r2SCAN meta-GGA gives titanium technetium hydride (TiTcH) [P4/mmm, #123] an energy of formation of -0.34 eV/atom.
HSE06 hybrid DFT gives Li₃ClF₆ [Cm, #8] a volume of 11.5 Å³/atom.
r2SCAN meta-GGA gives intermetallic Sc₂CuGa [P4/mmm, #123] a calculated band gap of 0.00 eV.
r2SCAN meta-GGA predicts that ZnCN₂ [Cmc2₁, #36] has a net moment of 0.00 μB/atom.
r2SCAN meta-GGA gives vanadium rhodium boride (VRh₂B₂) [P3₁, #144] (remark: the magnetic order is undecided) a largest atomic moment of 0.62 μB, a magnetisation of 0.00 T, a size of the spin polarisation at Fermi level of 0.0 % and a lead of parallel spins over the best other order of -4 meV per magnetic atom.
r2SCAN meta-GGA gives intermetallic Mg₁₁NiCu₈Sn₁₀ [R3m, #160] (ISPIN = 1) a volume of 20.1 Å³/atom.
r2SCAN with independent particles and G0W0's gap, where absorption reaches 1 per μm gives ScSBr [Pmmn, #59] (gap: G0W0, wavelength: 589, thickness: 500) (remark: by direct transitions alone, 0.20 eV above the indirect gap) a photon energy at which absorption reaches 1 per μm of 4.10 eV.
r2SCAN meta-GGA gives Pt2InSb [Pbcm] a volume of 20.4 Å³/atom.